{"formula": "half-Heusler TiNiGe", "experiment": "TiNiGe (NiTiSi type, Pnma): density 7.11 g/cm³ (293 K, X-ray density, X-ray diffraction)", "xc": "PBEsol", "a [angstrom]": 5.592, "volumetric mass density [g/cm^3]": 6.808, "average nearest-neighbor distance [angstrom]": 2.421, "mean Ge–neighbor distance (4 nearest neighbors) [angstrom]": 2.421}
{"formula": "Al1 N1 Zr2", "sg": "P6_3/mmc, No. 194", "case": "neutral V(Al), 32-atom supercell, referenced to the pure elements", "xc": "MACE-MPA-0 (machine-learned potential)", "E_form [eV]": 2.21}
{"formula": "β-PtAl(110)", "case": "film 15.3 angstroms in thickness", "xc": "SevenNet-l3i5 (machine-learned potential)", "surface formation energy [J m-2]": 0.84}
{"formula": "1T-tin disulfide", "xc": "PBE+D3(BJ)", "average volume per atom [Å3/atom]": 22.4}
{"formula": "manganese sulfide (MnS)", "case": "(001) thin film, about 12 Å thick, with cadmium in place of the outermost manganese", "xc": "RPBE", "D(E) averaged from about 0.2 eV below to about 0.2 eV above EF [states/eV per atom]": 0.432, "electron spin polarization in an energy window around EF [%]": 15.79, "largest single-site spin moment (m_max) [μB]": 3.893}
{"formula": "Al1 In2 P2 Sb1", "sg": "Imm2, No. 44", "xc": "PBEsol", "electron effective mass m* [m0]": 0.06}
{"formula": "Ge2SiN4", "sg": "P21/m", "xc": "HSE06@PBE", "calculated VBM–CBM gap [eV]": 4.25}
{"formula": "Al2 Nb1 Ru4 Ti1", "sg": "R-3m, No. 166", "case": "Ta(Nb), 1 out of 4", "xc": "r2SCAN", "D(E) averaged from about 0.4 eV below to about 0.4 eV above EF [states/eV per atom]": 0.452}